r2SCAN+rVV10 on rev-vdW-DF2 geometries gives an ordered monolayer of the amine C8H19N (R-NH2 → RNH2*, R = octyl) on clean RuO₂(110) (1-molecule cell, 2.55 molecules/nm²) (remark: not checked against measurements; r2SCAN+rVV10's magnetism here may be an artefact; without spin, though the layer may be magnetic) a reaction energy per molecule (from the uncoated surface and the gas, negative if favourable) of -2.86 eV. HSE06 gives a three-N-backbonded Ga dangling bond plus OH near the interface between SiO₂ and the polar faces of GaN (0.6 Å into the GaN from its (0001) gallium-face interface with SiO₂ (interface 1)) (remark: one site in one model; the passivant also bonds to other atoms; its depth differs with its charge) a net spin moment (charge state +2) of 0.00 μB. PBE0-D3(BJ)/SMD//B3LYP-D4 with 12 explicit outer waters predicts that complex formation in aqueous solution according to [Ag(C₃H₄N₂)(H₂O)₂]⁺ + C₃H₄N₂ ⇄ [Ag(C₃H₄N₂)₂]⁺ + 2 H₂O (ligand, in any protonation state: imidazole) (remark: the same calculation in ωB97M-V/SMD missed its lab check; the method's mean absolute error on like measurements is 3.3 log units) has a log10 of the binding constant at 25 °C of 6.8. HSE06 predicts that Na on the Ca site (Na_Ca) in CaF₂ (calcium difluoride) (No. 225) (total spin moment of 2 μB in the +1 charge state and 1 μB in the 0 charge state) has a mass-weighted displacement ΔQ between the charge states (+1/0) of 4.36 amu^½ Å and a largest displacement of an atom between the charge states (+1/0) of 0.52 Å. HSE06+rVV10 on r2SCAN+rVV10 geometries predicts that single Zr atom on freestanding 1T-HfS₂ monolayer with one S vacancy in the top S layer (remark: the same calculation in r2SCAN+rVV10 missed its lab check; may not be converged) has an energy relative to the free atom (at the transition state for passing through) of -2.68 eV and an energy relative to an adatom on the pristine sheet (at the transition state for passing through) of 2.32 eV. r2SCAN + T-matrix and Boltzmann transport predicts that Mg on the Zn site (Mg_Zn) in cubic zinc telluride (neutral charge state) (remark: this method missed its lab check; the change in the bonds probably reaches beyond the atoms calculated) has a threshold defect concentration (lowering the lattice thermal conductivity at 300 K by 10%) of 9.9e+19 cm⁻³. HSE06 (partly with r2SCAN force constants) + T-matrix gives interstitial Cu in zinc-blende GaP (F-43m) (charge +1) (remark: not checked against measurements; the defect's scattering is probably a little low; a charged defect's resonance can depend on the cell's size) a lowest resonant phonon-scattering frequency (sharp or broad, from the scattering phase shifts) of 2.1 THz. HSE06 gives Cr on Ti's site in rutile TiO2 (P42/mnm) (net spin 0 μB at charge +2 and 1 μB at charge +1) (remark: a lower electronic state was found; depends on the cell's size; such energies were too low in their lab check) a vertical emission energy if radiative (electron capture at charge +2) of 1.82 eV.